We ran perturbation theory (r²SCAN) on ScSb3Te6 (#166) and found that its ion-clamped dielectric constant passed to AMSET is 21.3. We ran perturbation theory (r²SCAN) on chalcopyrite CGSe (temperature: 300, bands: hse06, carriers: electrons, doping: 19) and found that its ion-clamped dielectric constant passed to AMSET is 9.6. When Cd2Ge2AsP3 (#5) is calculated with perturbation theory (r²SCAN), the ion-clamped dielectric constant passed to AMSET is 11.5. We ran perturbation theory (r²SCAN) on RuGa2 (Fddd) (temperature: 600, bands: hse06, carriers: holes, doping: 19) and found that its ion-clamped dielectric constant passed to AMSET is 24.6. When ordered Hg0.25Cd0.75S (#31) is calculated with perturbation theory (r²SCAN), the ion-clamped dielectric constant passed to AMSET is 6.1. When barium diuranate (BaU2O7) (#141) is calculated with perturbation theory (r²SCAN), the ion-clamped dielectric constant passed to AMSET is 4.3. We ran perturbation theory (r²SCAN) on gamma-magnesium orthogermanate and found that its ion-clamped dielectric constant passed to AMSET is 3.2. We ran perturbation theory (r²SCAN) on Al2SbSe4 (#126) and found that its ion-clamped dielectric constant passed to AMSET is 7.4. When La2Sr2O5 (#15) (temperature: 600, bands: hse06, carriers: electrons, doping: 19) is calculated with perturbation theory (r²SCAN), the ion-clamped dielectric constant passed to AMSET is 3.9. We ran perturbation theory (r²SCAN) on PbBi2S4 (Pnma) and found that its ion-clamped dielectric constant passed to AMSET is 12.2. When ordered Hg0.5Zn0.5S (#160) is calculated with perturbation theory (r²SCAN), the ion-clamped dielectric constant passed to AMSET is 7.1. When chalcopyrite zinc germanium diphosphide (#122) is calculated with perturbation theory (r²SCAN), the ion-clamped dielectric constant passed to AMSET is 10.6.